Fe₂IrRh₆ [C2/m, no. 12], (001) surface plane, film 12.9 angstroms in thickness / HSE06 (remark: doubtful) / work function Φ: 4.8 eV